hexagonal BaNi3 [No. 194] | r2SCAN meta-GGA | Drude plasma frequency: 4.19 eV | root-mean-square Fermi velocity: 3.98 ×10⁵ m/s | interconnect figure of merit ρλ: 11.7 ×10⁻¹⁶ Ω m² | ωp,min: 1.18 eV | largest principal value of ωp: 5.06 eV | resistivity × MFP along the best axis: 7.98 ×10⁻¹⁶ Ω m²
orthorhombic CsLiNp2Se4 [No. 63] | r2SCAN+rVV10 | cesium electric field gradient (Vzz): -3.54 ×10²¹ V/m² | electric field gradient asymmetry η at the cesium nucleus: 0.29 | absolute value of eQV_zz/h at the cesium nucleus: 0.293 MHz | highest-frequency Cs NQR line: 0.062 MHz | lithium electric field gradient (Vzz): -0.064 ×10²¹ V/m² | electric field gradient asymmetry η at the lithium nucleus: 0.20
tetragonal CaFeLaO4 [No. 107] | r2SCAN+U | absolute value of eQV_zz/h at the lanthanum nucleus: 74.3 MHz | highest-frequency La NQR line: 15.9 MHz | iron electric field gradient (Vzz): 6.34 ×10²¹ V/m² | electric field gradient asymmetry η at the iron nucleus: 0.00
monoclinic CuLaRhSn2 [No. 11] | r2SCAN meta-GGA | atomic volume: 21.8 Å³/atom
orthorhombic Co2GaNb2 [No. 71] | r2SCAN meta-GGA | σ_abs/V for a small spherical nanoparticle in water at λ = 400–700 nm: 11 μm²/μm³ | σ_abs/V for a small spherical nanoparticle in water at λ = 700–1350 nm: 4.5 μm²/μm³
C30H34 [P-1] | r2SCAN+rVV10 shifted to the HSE06 gap | calculated blueshift of the absorption onset from the bandgap: 0.03 eV | optical absorption edge at 10 μm⁻¹ (direct transitions only): 2.28 eV | α_direct at λ = 589 nm: 0.00 per μm | limiting efficiency of a 0.5-micrometre-thick solar cell based on the direct absorption spectrum: 10.1 %
tetragonal Cr4V5 [No. 139] | r2SCAN meta-GGA | electronic DOS at the Fermi energy: 0.89 per eV per atom
rhombohedral AgMg4PdRh2 [No. 166] | r2SCAN meta-GGA | silver electric field gradient (Vzz): 0.42 ×10²¹ V/m² | electric field gradient asymmetry η at the silver nucleus: 0.00
tetragonal Ba8ISb5 [No. 82] | r2SCAN+rVV10 | first-neighbor distance r(Ba–Sb): 3.43 Å | first-neighbor distance r(Ba–I): 3.64 Å
tetragonal B2IrRhSr [No. 119] | r2SCAN meta-GGA | unscreened Drude plasma energy: 1.93 eV | smallest principal value of unscreened ħω_p: 1.56 eV | lowest plasmon frequency: 14.30 eV | solar absorptance of an opaque sample: 57 % | T_lum (film thickness 10 nm): 40 % | hyperbolic bandwidth: 0.00 eV
triclinic Ca3Co3N5 [No. 2] | HSE06 hybrid DFT | calculated direct gap Eg^dir: 0.75 eV
HfZr5N5 [C2/m] | r2SCAN meta-GGA | ρλ along the worst axis: 21.5 ×10⁻¹⁶ Ω m²
Y3Co2B2N3 [I4/mmm] | r2SCAN meta-GGA | Drude plasma frequency: 2.43 eV | root-mean-square Fermi velocity: 3.81 ×10⁵ m/s | interconnect figure of merit ρλ: 33.9 ×10⁻¹⁶ Ω m² | ωp,min: 1.85 eV | largest principal value of ωp: 2.68 eV | resistivity × MFP along the best axis: 27.2 ×10⁻¹⁶ Ω m²
rhombohedral AgMgY4Zn2 [No. 166] | r2SCAN meta-GGA | unscreened Drude plasma energy: 2.97 eV | smallest principal value of unscreened ħω_p: 2.92 eV | lowest plasmon frequency: 11.93 eV | solar absorptance of an opaque sample: 46 % | T_lum (film thickness 10 nm): 29 % | hyperbolic bandwidth: 0.00 eV
BaTe4O9 [C2/c] | r2SCAN meta-GGA | DOS effective mass md* of the conduction band: 2.0 mₑ | effective density of states for electrons at T = 300 K: 7.1e+19 cm^-3 | energy distance from the lowest conduction band to the next: 0.00 eV | mh: 2.9 mₑ | density-of-states mass md* for holes: 3.8 mₑ | 300 K effective density of valence-band states NV: 1.9e+20 cm^-3
tetragonal Al3Rh2 [No. 139] | r2SCAN meta-GGA | formation energy: -0.93 eV/atom
orthorhombic IrRh5Zr2 [No. 55] | r2SCAN meta-GGA | electronic DOS at the Fermi energy: 0.78 per eV per atom
orthorhombic Al2Ba [No. 74] | r2SCAN meta-GGA | mean ε2 over 800–2500 nm (interband only, no Drude term): 25
tetragonal CaF6NiZn [No. 102] | r2SCAN+U | calcium electric field gradient (Vzz): 2.33 ×10²¹ V/m² | electric field gradient asymmetry η at the calcium nucleus: 0.04 | absolute value of eQV_zz/h at the calcium nucleus: 2.30 MHz | highest-frequency Ca NQR line: 0.493 MHz | zinc electric field gradient (Vzz): 1.67 ×10²¹ V/m² | electric field gradient asymmetry η at the zinc nucleus: 0.10
tetragonal ordered Ba0.2Sr0.8Te [No. 139] | HSE06 hybrid DFT | calculated direct gap Eg^dir: 2.36 eV | calculated energy gap including spin-orbit interaction: 2.03 eV | calculated smallest direct gap including spin–orbit coupling (SOC): 2.06 eV
rhombohedral S2Sn [No. 166] | r2SCAN + spin-orbit coupling | VB spin splitting: 0.00 meV | VB spin-splitting coefficient α: 0.00 eV Å | spin splitting ΔCB: 0.00 meV | spin-splitting coefficient α for conduction electrons: 0.00 eV Å
CdNiIO6 [P-31c] | r2SCAN meta-GGA | hole effective mass mh* in the (001) plane: 4.8 mₑ | hole effective mass along the c axis: 6.2 mₑ
SrRu2Ge2 [Fddd] | r2SCAN meta-GGA | spectral reflectance R(λ) at 450 nm: 46 % | spectral reflectance R(λ) at 550 nm: 43 % | spectral reflectance R(λ) at 633 nm: 42 % | spectral reflectance R(λ) at 650 nm: 42 %
AlVMoO7 [Pnma] | r2SCAN meta-GGA | K/G: 2.16 | vl: 6.48 km s⁻¹ | transverse speed of sound: 3.47 km s⁻¹ | mean sound speed: 3.87 km s⁻¹ | θ_Debye: 478 K | minimum lattice thermal conductivity κ_min: 1.3 W/(m·K)